Simulation summary

ZnF* + * → Zn* + F* on Ir(111), with * a surface site by r2SCAN+rVV10//rev-vdW-DF2 (remark: this method puts whole depositions too far uphill) => reaction energy (each species adsorbed separately) 0.79 eV